{"formula": "Mg₂ZnCd₃Se₃Te₃", "sg": "No. 8", "xc": "PET-MAD-S 1.6 (machine-learned potential)", "energy of formation [eV per atom]": -0.85}
{"formula": "Al₄Si₄TeS₃", "sg": "No. 6", "xc": "rVV10", "energy of formation [eV per atom]": -0.57}
{"formula": "InAl2P2As", "sg": "P3m1", "case": "+3% biaxial strain in the (10-10) plane", "xc": "PBEsol", "volume [Å³ per atom]": 23.7}
{"formula": "Rh₅Pt", "sg": "No. 65", "xc": "WC", "density of states within about 0.2 eV of the Fermi level [states/eV per atom]": 1.458}
{"formula": "Cs₄Cd₂SnSi", "sg": "No. 38", "case": "same cell size and shape as Cs₄Zn₂SnSi", "xc": "PET-OMat-S (machine-learned potential)", "lowest optical phonon at the zone centre (negative if imaginary) [cm⁻¹]": 33.64}
{"formula": "NbW₅Ta₂", "sg": "No. 139", "case": "same cell size and shape as NbW₅Mo₂", "xc": "r2SCAN", "density of states within about 0.2 eV of the Fermi level [states/eV per atom]": 0.447}
{"formula": "hexagonal zinc metatitanate", "case": "+2.25% strain along [0001], no Poisson relaxation", "xc": "rigid-ion Morse (force field)", "energy relative to the unstrained cell [meV/atom]": 4.282, "uniaxial stress, positive in tension [GPa]": 5.719}
{"formula": "Na2ThAs2", "sg": "P-3m1", "case": "-1.2% biaxial strain in the (11-20) plane", "xc": "HSE06", "remark": "without LO-TO splitting", "top optical phonon [cm⁻¹]": 204}